Simulation summary

* Co5Ga3 in Cmmm: GGA-PBEsol magnetic moment per atom 0.52 Bohr magnetons per atom
* Ge5Si3 in P-4m2: GFN1-xTB (tight binding) K0 76 GPa
* trigonal CdInCsCl6 in P312: LDA (remark: without LO-TO splitting) highest phonon wavenumber at q = 0 (without LO–TO splitting) 278 cm^-1
* tetragonal AlGa2InP4 in P-42m: r²SCAN cell volume per atom 21.6 Å3/atom
* orthorhombic Hg6NbZr in Amm2: GGA-PBEsol cell volume per atom 20.1 Å3/atom
* monoclinic Zn2SSe in Cm: LDA total energy with respect to the Cm configuration with 44% unlike-atom pairs 1.273 meV per atom
* rhombohedral In3Te2 in R-3m: r²SCAN electronic density of states near the Fermi level (within about 0.2 eV) 0.319 states/eV per atom
* orthorhombic In2Sc3N5 in Immm, biaxially strained by +1.5% in the (100) plane: GGA-PBEsol (remark: doubtful) static k value 55.0